DFT results

The (110) surface of zinc blende Si$_{0.5}$Ge$_{0.5}$ in F$\bar{4}$3m, #216 (5.9 Å film, hydrogen-capped) was studied in PW91 (remark: doubtful: it includes the strain energy of another functional's geometry), where its surface energy relative to the bulk and H2 molecules equals 0.201 J/m². A 2D sheet of ZrHfSe$_3$Te in Pm, #6 (2 layers) was studied in PBE+D3(BJ), where its cleavage energy equals 0.46 J/m2.